Compound  Symmetry  Case  Method  Remark  Result
Mg2CdZn3O6  Pmmm  -  r2SCAN  -  distance from oxygen to the furthest atom in its first coordination sphere 2.303 angstrom
orthorhombic SnMgO<sub>2</sub>  #74  -  rev-vdW-DF2  -  distance from oxygen to the furthest atom in its first coordination sphere 2.229 angstrom
orthorhombic IrMoO<sub>5</sub>  #38  (001) plane strained biaxially by -1.6%  PBEsol  -  distance from oxygen to the furthest atom in its first coordination sphere 2.076 angstrom; strain along the (001) plane normal 0.734 %
thortveitite-type zinc pyrovanadate  -  pressurized to 3 GPa  PBE  -  distance from oxygen to the furthest atom in its first coordination sphere 1.760 angstrom; relative change in volume ΔV/V<sub>0</sub> -5.888 %
monoclinic calcium titanium silicate (CaTiSiO<sub>5</sub>)  #15  (100) plane strained biaxially by +4.5%  PBEsol  -  distance from oxygen to the furthest atom in its first coordination sphere 1.935 angstrom; strain along the (100) plane normal -1.819 %
monoclinic ordered Sn<sub>0.5</sub>Si<sub>0.5</sub>O<sub>2</sub>  #4  uniaxial strain ∥ [010]: +3%  PBE  -  distance from oxygen to the furthest atom in its first coordination sphere 1.991 angstrom
orthorhombic BaCa<sub>2</sub>Ti<sub>3</sub>O<sub>9</sub>  #65  pressurized to 4.5 GPa  r2SCAN  -  distance from oxygen to the furthest atom in its first coordination sphere 1.956 angstrom; relative change in volume ΔV/V<sub>0</sub> -2.246 %
InGa2AlO6  Cm  at 12 GPa  PBE  -  distance from oxygen to the furthest atom in its first coordination sphere 2.273 angstrom; relative change in volume ΔV/V<sub>0</sub> -11.14 %
ZrMoO5  Pm  -1% biaxial strain in the (010) plane  PBEsol  -  distance from oxygen to the furthest atom in its first coordination sphere 2.132 angstrom; strain along the (010) plane normal 0.153 %
SnO2  C2  -1% biaxial strain in the (001) plane  PBEsol  -  distance from oxygen to the furthest atom in its first coordination sphere 1.969 angstrom; strain along the (001) plane normal 1.081 %
monoclinic barium bismuthate  #12  (010) plane strained biaxially by -1.2%  r2SCAN  -  distance from oxygen to the furthest atom in its first coordination sphere 2.294 angstrom; strain along the (010) plane normal 0.983 %
monoclinic CaVAsO<sub>6</sub>  #8  (001) plane strained biaxially by -0.5%  r2SCAN  -  distance from oxygen to the furthest atom in its first coordination sphere 1.961 angstrom
orthorhombic titania (TiO<sub>2</sub>)  #62  (010) plane strained biaxially by +1.5%  PBEsol  -  distance from oxygen to the furthest atom in its first coordination sphere 2.013 angstrom; strain along the (010) plane normal -1.206 %
monoclinic Ba<sub>3</sub>Al<sub>2</sub>TiO<sub>8</sub>  #8  (001) plane strained biaxially by -1%  PBEsol  -  distance from oxygen to the furthest atom in its first coordination sphere 2.085 angstrom; strain along the (001) plane normal 1.140 %
orthorhombic ordered Mg<sub>0.5</sub>Zn<sub>0.5</sub>O  #51  -  PBE+D3(BJ)  -  distance from oxygen to the furthest atom in its first coordination sphere 2.159 angstrom
orthorhombic ordered Hf<sub>0.25</sub>Zr<sub>0.75</sub>O<sub>2</sub>  #38  pressurized to 15 GPa  PBE  -  distance from oxygen to the furthest atom in its first coordination sphere 2.077 angstrom; relative change in volume ΔV/V<sub>0</sub> -7.175 %
tetragonal ordered Hf<sub>0.25</sub>Ti<sub>0.25</sub>Zr<sub>0.5</sub>O<sub>2</sub>  #111  +3% strain along [001], no Poisson relaxation  PBE  doubtful  distance from oxygen to the furthest atom in its first coordination sphere 2.184 angstrom
Ge2N2O  Cmc21  -0.5% biaxial strain in the (001) plane  PBEsol  -  distance from oxygen to the furthest atom in its first coordination sphere 1.766 angstrom; strain along the (001) plane normal 0.082 %
wolframite-type ScNbO4  P2/c  +1% biaxial strain in the (001) plane  r2SCAN  -  distance from oxygen to the furthest atom in its first coordination sphere 2.222 angstrom; strain along the (001) plane normal -0.848 %
BaSrTe2O6  Pm  +1% biaxial strain in the (001) plane  LDA  -  distance from oxygen to the furthest atom in its first coordination sphere 1.915 angstrom; strain along the (001) plane normal -0.743 %
GeSi3O8  C2  +0.8% uniaxial strain along [010]  r2SCAN  -  distance from oxygen to the furthest atom in its first coordination sphere 1.739 angstrom; mean lateral strain ε<sub>lat</sub> -0.023 %
Sr2PtO2S2  Imm2  at 3 GPa  PBE  -  distance from oxygen to the furthest atom in its first coordination sphere 2.077 angstrom; relative change in volume ΔV/V<sub>0</sub> -3.391 %
monoclinic Cu<sub>3</sub>In<sub>2</sub>AlO<sub>6</sub>  #12  -  PBE  doubtful: the result may have an error that comes from the set-up or the analysis  distance from oxygen to the furthest atom in its first coordination sphere 2.201 angstrom
orthorhombic Sb<sub>3</sub>O<sub>7</sub>F  #65  -  PBE  -  distance from oxygen to the furthest atom in its first coordination sphere 2.123 angstrom
coesite (silicon dioxide)  #15  (001) plane strained biaxially by -3%  PBEsol  -  distance from oxygen to the furthest atom in its first coordination sphere 1.625 angstrom; strain along the (001) plane normal 1.704 %
clinopyroxene magnesium metagermanate  #15  -  PBE  -  distance from oxygen to the furthest atom in its first coordination sphere 1.834 angstrom
FeNiO2  C2/m  -0.5% uniaxial strain along [010]  PBEsol  -  distance from oxygen to the furthest atom in its first coordination sphere 2.110 angstrom; mean lateral strain ε<sub>lat</sub> 0.165 %
TiRuV4W2O20  Pm  -1.2% uniaxial strain along [001]  PBE  -  distance from oxygen to the furthest atom in its first coordination sphere 1.991 angstrom; mean lateral strain ε<sub>lat</sub> 0.272 %
orthorhombic TiIrO<sub>4</sub>  #47  uniaxial strain ∥ [010]: +2%  PBE  -  distance from oxygen to the furthest atom in its first coordination sphere 2.017 angstrom; mean lateral strain ε<sub>lat</sub> -0.297 %
TiNbO4  Pmn21  +1.2% biaxial strain in the (100) plane  PBEsol  -  distance from oxygen to the furthest atom in its first coordination sphere 2.057 angstrom; strain along the (100) plane normal -0.878 %
BaTiO3  C2221  +1.5% uniaxial strain along [001]  PBE  -  distance from oxygen to the furthest atom in its first coordination sphere 2.009 angstrom; mean lateral strain ε<sub>lat</sub> -0.222 %
orthorhombic ordered Mg<sub>0.25</sub>Cd<sub>0.5</sub>Zn<sub>0.25</sub>O  #38  (001) plane strained biaxially by -2.4%  PBEsol  -  distance from oxygen to the furthest atom in its first coordination sphere 2.190 angstrom; strain along the (001) plane normal 3.564 %